First-principles data

amorphous SiO2 with 4.1 F per nm², reaction HfCl4 → HfCl3* + Cl* (opening one of the surface's Si-O bonds), 1.45 nm² cell, gas at 10 Pa; transition-state theory on ωB97M-V//r²SCAN+rVV10 (remark: r2SCAN+rVV10 missed its lab check on sticking probabilities; one patch of a glass that a learned potential made; the slab has a lower form; with estimated vibrations); log10 of the forward rate constant from the adsorbed state (s⁻¹) at 250 °C 0.8
a-InGaZnO4 model prepared by cooling at 270 K/ps, Ga atom (bonded to 5 O at 1.83 to 2.17 Å), no defects, quench #1; LAK on r²SCAN geometries (remark: such values missed their lab check; a learned potential made the glass); ⁷¹Ga C_Q -16.3 MHz
m-HfO2, Zr_Hf, neutral charge state; PBEsol; dNN(Zr–O) 2.04 angstrom; Zr–O stretching force constant for the nearest O atom 7.0 eV/Å²; Zr–O distance to the 2nd nearest O atom 2.05 angstrom; radial Zr–O force constant kr (2nd closest neighbouring O atom) 6.4 eV/Å²; distance between Zr and its 3rd closest O neighbor 2.14 angstrom; Zr–O bond-stretching force constant k (3rd closest O atom) 4.2 eV/Å²
reaction Ru(EtCp)* → Ru* + (EtCp)* on Ru(10-15); rev-vdW-DF2 (remark: this method missed its lab check); forward activation barrier from the adsorbed reactant 1.02 eV